First-principles data

Ga substituting for Al at the Σ5 (210)[001] symmetric tilt grain boundary in fcc Al (one Ga atom per 0.18 nm² of boundary, pulled along its normal at 0 K with the lateral lattice held, 32-site bicrystal 4.0 Å across at its narrowest with boundaries 15 Å apart, strain counted from the clean bicrystal's length) was studied in r²SCAN, where its distance between the Al-Al neighbours that the load stretches most (at 0% strain) equals 3.07 Å and its radius of the largest cavity at a strain of 0%, from its centre to the nearest nucleus equals 2.3 Å.